Simulation summary

- ZnInNO(010) surface (space group Pmc2_1, No. 26), 5.8 Å slab: optB88-vdW (remark: doubtful: it includes the strain energy of another functional's geometry) surface energy γ 0.76 J/m^2
- Sc2Pd2Ge3(010) surface (space group Cmcm, No. 63), 8.8 Å slab: DFT-HSE06 (remark: doubtful: it includes the strain energy of another functional's geometry) surface energy γ 1.00 J/m^2
- Ru2PtAl3 (space group P4/mmm), (101) surface, 8.6 Å film: DFT-PBEsol surface energy γ 2.69 J/m^2
- La2Rh2Zn (space group C2/c), (001) surface, 11.5 Å film: optB88-vdW (remark: doubtful: it includes the strain energy of another functional's geometry) surface energy γ 1.55 J/m^2
- Co5Pd3(11-20) surface (space group P3m1, No. 156), 3.9 Å slab: MACE-MPA-0 (machine-learned potential) surface energy γ 1.93 J/m^2
- MoCr4(100) surface (space group I4/m, No. 87), 16.1 Å slab: PET-OMat-S (machine-learned potential) surface energy γ 3.12 J/m^2
- TaAu5 (space group P-62m), (10-10) surface, 12.8 Å film: DFT-PBEsol surface energy γ 1.52 J/m^2
- FeZn2(001) surface (space group I4_1/amd, No. 141), 5.4 Å slab: HSEsol (remark: doubtful: it includes the strain energy of another functional's geometry) surface energy γ 1.75 J/m^2
- CaPdAgZn(11-20) surface (space group R3m, No. 160), 4.4 Å slab: DFT-PBEsol surface energy γ 0.99 J/m^2
- KTcO3(001) surface (space group P2_1/m, No. 11), 19.6 Å slab: DFT-r2SCAN (remark: doubtful: it includes the strain energy of another functional's geometry) surface energy γ 0.13 J/m^2
- eta-uranium(VI) oxide(100) surface, 7.8 Å slab: DFT-r2SCAN surface energy γ 0.70 J/m^2
- Ba2AuO2Br (space group R-3m), (11-20) surface, 8.6 Å film: SCAN+rVV10 (remark: doubtful: it includes the strain energy of another functional's geometry) surface energy γ 0.59 J/m^2
- ferroelectric orthorhombic zirconium dioxide(110) surface, 10.9 Å slab: DFT (LDA) (remark: doubtful: it includes the strain energy of another functional's geometry) surface energy γ 1.74 J/m^2; vs expt.: ZrO2 (monoclinic, P21/c): mean surface energy 2.9 J/m² (surface enthalpy, hydrated surface, averaged over facets, calorimetry on nanoparticles)
- In2SbSe(110) surface (space group P4/mmm, No. 123), 5.9 Å slab: MACE-MPA-0 (machine-learned potential) surface energy γ 0.19 J/m^2
- Cs2Ni3Te4(110) surface (space group Fmmm, No. 69), 8.5 Å slab: PET-OMat-S (machine-learned potential) surface energy γ 0.48 J/m^2
- Ta3W2Mo3(010) surface (space group Immm, No. 71), 6.7 Å slab: DFT-HSE06 (remark: doubtful: it includes the strain energy of another functional's geometry) surface energy γ 3.39 J/m^2
- NiV2S4(001) surface (space group C2/m, No. 12), 15.6 Å slab: HSEsol (remark: doubtful: it includes the strain energy of another functional's geometry) surface energy γ 2.05 J/m^2
- CoPdP(100) surface (space group P4/nmm, No. 129), 8.9 Å slab: DFT-PBEsol surface energy γ 1.89 J/m^2
- Fe3Al2(010) surface (space group Fdd2, No. 43), 12.3 Å slab: DFT-r2SCAN (remark: doubtful: it includes the strain energy of another functional's geometry) surface energy γ 1.90 J/m^2
- Hf3Ti2In(010) surface (space group Cmmm, No. 65), 13.2 Å slab: DFT-HSE06 (remark: doubtful: it includes the strain energy of another functional's geometry) surface energy γ 2.18 J/m^2
- Nb4V2C3(10-10) surface (space group P31m, No. 157), 13.7 Å slab: DFT-HSE06 (remark: doubtful: it includes the strain energy of another functional's geometry) surface energy γ 3.29 J/m^2
- LiTiSi2O6(001) surface (space group C2/c, No. 15), 5.0 Å slab: DFT-HSE06 surface energy γ 1.81 J/m^2
- Ta4SiSe8(001) surface (space group F-43m, No. 216), 10.3 Å slab: DFT-HSE06 (remark: doubtful: it includes the strain energy of another functional's geometry) surface energy γ 0.12 J/m^2
- SrPd2Au4(100) surface (space group I4/mmm, No. 139), 10.4 Å slab: r2SCAN+SOC (remark: doubtful: it includes the strain energy of another functional's geometry) surface energy γ 1.07 J/m^2